Simulation summary

1. La$_2$ScTiO$_6$ in P2$_1$/c, No. 14, (010) surface, 5.7-Å-thick slab: HSEsol magnetic moment 0.10 μB/atom